Simulation summary

Hf0.5Zr0.5O2:Si,Ce (3.12 and 3.12 cat%, respectively) in the monoclinic P21/c phase, stress-free, Hf15Zr15SiCeO64 SQS supercell, one configuration by DFT-HSE06 => direction-averaged clamped-strain static permittivity 18.2, lowest principal static κ at fixed strain 15.5, intermediate principal clamped static permittivity ε^S 18.5, maximum principal static dielectric constant, strain-clamped 20.5
orthorhombic (Pca2_1) Hf0.5Zr0.5O2(001) ferroelectric capacitor with N-terminated TiN(111) electrodes at zero bias, NaCl-type TiN strained onto a cation-ordered film of 10 cation planes, sharp-interface monodomain model, polarization relative to the cubic CaF₂-type structure by r2SCAN+rVV10 (remark: not checked against measurements; an electrode reconstructed) => out-of-plane zero-field polarization of the structure at the film center, relative to cubic fluorite 66.7 μC/cm2, electric flux density D at mid-thickness of the film 70.1 μC/cm2, relative change in out-of-plane lattice spacing from bulk to film center at the same in-plane lattice -0.5 %
(001) surface of CuCl2, reaction Cu* + Cl* + H(Me2amd)(g) → Cu(Me2amd)* + HCl(g) (Me2amd = N,N'-dimethylacetamidinate) at a top Cu atom (originally bonded to 4 Cl), 1.67 nm² supercell by r2SCAN+rVV10 (remark: not checked against measurements; a ligand is more a radical than an anion; a lower magnetic state may exist) => ΔE_rxn for the ligand-uptake step 1.28 eV
the reaction (CH3)2NNH2* → N(CH3)2* + NH2* on Ir(111) precovered with 7.8 NH per nm², 1.03 nm² cell by RPBE//rev-vdW-DF2 (remark: the layer has a lower arrangement that the search missed; any barrier to entering the layer is left out) => transition-state level on the energy profile, with the gas-phase reactant as zero 1.72 eV
bare (0001) face of beta-Si3N4, surface Si atom (bonded to H and 3 N; 0.2 Å below the adsorbate-free surface's top heavy atom) beside reacted AsH3 (split into AsH (on N and Si), H (on Si) and H (on N)), at a coverage of 0.67/nm² by r2SCAN on r2SCAN+rVV10 geometries (remark: the surface is metastable, as it has a lower form; other products may be lower) => ground-state Bader charge of Si 2.97 e, Q_Bader of Si (final state, incl. core-hole charge) 2.73 e
pristine Ru(0001) slab, band of the bend of CH bonded to two C, Pt and Ru (mixed with the C-C stretch of CH bonded to two C, Pt and Ru; C-C stretch of CH2 bonded to C and Ru; the 4th highest in wavenumber of 8 such; one mode per cell) at the reacting site after the step Pt(MeCp)Me3 → C9H15Pt* + H* (Pt(MeCp)Me3 dissociates at a C-H bond of the ring's methyl), 1.0 nm² surface cell by rev-vdW-DF2 (remark: not checked against measurements; the product may have lower forms) => IR band intensity per simulation cell (electric field along the surface normal) 0.1 km/mol
monoclinic hafnia, Nb_Hf-F_O, charge -1, spin 1/2, on the O site with 3 Hf at a mean 2.08 Å, about C1 symmetry, nucleus: Nb with 6 O at 2.10 to 2.28 Å and 1 F at 2.24 Å, part of the defect and with the most spin by DFT-HSE06 (remark: transition-metal guests' couplings missed their lab check; this charge is never the stable one; much of the isotropic part may be the PAW potential's error; the PAW potential put a test molecule's isotropic part far off; the orbital term is left out, and may be large) => ⁹³Nb isotropic hyperfine coupling constant -406 MHz
Ti2AlN [No. 194], interstitial germanium diffusion by DFT-r2SCAN (remark: not checked against measurements) => activation energy for migration within the (001) plane 0.22 eV, upper bound on the migration barrier for three-dimensional diffusion 7.32 eV, transition-state solution energy of Ge, highest saddle, vs. elemental bulk Ge 1.96 eV
amorphous GeSe2, one N2 molecule, at one cell's bottleneck, in a ring of 10 Ge and 10 Se atoms, centred 2.47 Å from the nearest atom of the undisturbed glass, closest contact N to Se 2.96 Å, at the transition state by r2SCAN+rVV10 (remark: a learned potential made the glass; the top is approximate, as no saddle converged) => highest harmonic normal-mode frequency of the gas species with the glass network fixed 2470 1/cm, 2nd highest guest harmonic frequency in the frozen-host approximation 200 1/cm, harmonic wavenumber ν̃ of the 3rd highest guest mode in a rigid glass matrix 150 1/cm, 4th highest harmonic vibrational wavenumber of the guest in the rigid glass 110 1/cm, 5th highest harmonic vibrational wavenumber of the guest in the rigid glass 90 1/cm
excess sulfur atom in a-Ti35Si22N43, single cell, highest barrier point of the minimum-energy percolating path, neighbor list N 1.95, Ti 2.35, 2.46, 2.48, 2.50, 2.93 Å, no zero-point correction by DFT-r2SCAN (remark: not checked against measurements; the glass itself settled at a saddle, which makes this unsure; for H in metallic glasses such barriers are mostly above the measured ones; a learned potential made the glass) => activation energy of permeability (per atom, from triplet-state S2 gas) 1.04 eV
m-zirconium dioxide, O_i-Ti_Zr, charge +1, spin 1/2, about C1 symmetry, nucleus: O with 2 Zr at 2.06 to 2.08 Å and 1 Ti at 2.10 Å, 3.2 Å from the atom with the most spin by DD-PBE0 on HSE06 geometries => a_iso(¹⁷O) -4.18 MHz, ¹⁷O dipolar hyperfine coupling T (A∥ = a_iso + 2T) -3.00 MHz, N↑ − N↓ in the atom's Voronoi cell 0.017 electrons
amorphous In-Ga-O with In:Ga = 1:2, Ga atom (bonded to 5 O; to 6 O without the defect; 3.60 Å from the defect) at interstitial H (charge -1; as H on metal; nearest metals In at 1.7 Å, In at 2.3 Å, Ga at 3.0 Å, In at 3.1 Å and Ga at 3.1 Å) by DFT-r2SCAN (remark: such values missed their lab check; a learned potential made the glass; usually not the lowest form at this charge) => ⁷¹Ga quadrupolar coupling constant C_Q 15.2 MHz, electric-field-gradient (EFG) asymmetry η 0.44